Calculations on LaCu2CmO4 in P-3m1 with r2SCAN shifted to the HSE06 gap yield a long-wavelength refractive index of 2.08, an optical permittivity ε_opt of 4.34, an optical constant n at 589 nm of 2.17, a Δn(λ → ∞) of 0.120, a birefringence (λ = 589 nm) of 0.150 and an Abbe number of 17.

Calculations on GaRb3S3 in C2/m with r2SCAN+rVV10 shifted to the HSE06 gap yield a long-wavelength refractive index of 1.90, an optical permittivity ε_opt of 3.60, an optical constant n at 589 nm of 1.96, a Δn(λ → ∞) of 0.068, a birefringence (λ = 589 nm) of 0.079 and an Abbe number of 21.